First-principles data

With r2SCAN, we obtain for the (100) face of anatase-type TaNO (t_film = 7.8 Å) an ionization energy of 6.55 eV.
With r2SCAN+rVV10, we obtain for the (11-20) face of In₂GaPSb₂ [P3m1, trigonal] (t_film = 8.7 Å) a calculated smallest direct gap of 1.170 eV.
With SOGGA, we obtain for a substitutional tungsten impurity at the tantalum site in Bi₃TaO₇ [C222₁, orthorhombic] (1 of 4 replaced) a calculated widest gap near the Fermi level of 1.858 eV and a calculated gap between filled and empty levels of 0.000 eV.
Calculations on a neutral zinc vacancy defect (site 2 of 4) in Mg₃Zn₄S₇ [Cm, monoclinic] (42 atoms/cell) with HSE06 yield a calculated widest gap near the Fermi level of 3.045 eV, a net spin moment of the cell of 2 μB and a largest spin moment on one atom of 0.326 μB.
With r2SCAN, we obtain for a substitutional arsenic impurity at the aluminum site in orthorhombic gadolinium orthoaluminate (1 of 8 replaced) a net spin moment of the cell of 56 μB and a largest spin moment on one atom of 6.926 μB.
Calculations on MgScZr₂ [Pmm2, orthorhombic] with PBEsol yield a lowest optical phonon at the zone centre (negative if imaginary) of 106.1 cm⁻¹.
Calculations on disilver hydrogen phosphate [P3₁12, trigonal] with PBEsol yield a formation energy of -1.25 eV per atom.
Calculations on ScTiSi [P4/nmm, tetragonal] with PBEsol yield a volume of 17.6 Å³ per atom.